According to optB86b-vdW, a bilayer of BiTeI (I-Bi-Te from the bottom) on BiTeI (Te-Bi-I from the bottom) in AbC AbC stacking (atomic planes listed from the bottom, A/B/C for anions and a/b/c for cations) (remark: not checked against measurements) has an interlayer shear mode of rigid layers of 10.8 cm-1 and an interlayer breathing mode of rigid layers of 21.0 cm-1.
According to optB86b-vdW, a bilayer of α-In2Se3-type Ga2Te3 (fourfold side down) on α-In2Se3-type Ga2Te3 (fourfold side up) in AcBbA CbBaC stacking (atomic planes listed from the bottom, A/B/C for anions and a/b/c for cations) (remark: not checked against measurements; rough, as the gap is nearly or fully closed; a layer's own planes slip at some shifts, so it may keep its form only by symmetry) has an interlayer shear mode of rigid layers of 12.6 cm-1 and an interlayer breathing mode of rigid layers of 18.5 cm-1.
According to r²SCAN+rVV10, a parallel bilayer of CdI2-type ZnCl2 on PtS2 in AbC BcA stacking (anion positions in capital letters, lowest plane first, strained to remove the lattice mismatch) (remark: not checked against measurements; rough, as the fitted sliding curve is poor) has an interlayer shear mode of rigid layers of 17.1 cm-1.